First-principles data

ZrPdSi (space group P6_3mc) was studied in HSEsol (remark: doubtful: it includes the strain energy of another functional's geometry), where its total energy with respect to the Pnma structure equals 138.2 meV atom⁻¹.
Ca2Lu3ScO8 (space group Cm) was studied in MS1, where its calculated min. direct gap equals 3.566 eV.
molybdenum(IV) bromide (space group C2/m) (uniaxially strained by +1.6% along [001]) was studied in HSE06, where its largest local magnetic moment (spin contribution) equals 0.964 μB.
Within PET-OMat-S (machine-learned potential), Zn2Sb2O7 (space group C2/m) (uniaxially strained by +1.2% along [001]) is found to have a mean atomic volume of 15 A^3/atom.